First-principles data

With PET-OMat-S (machine-learned potential), we obtain for PdPtNb6 (P4/mmm, no. 123) a B0 of 184 GPa.
Calculations on ZrMnO3 (R3c, no. 161) with rigid-ion Morse (force field) (remark: not the ground state) yield a B0 of 177 GPa.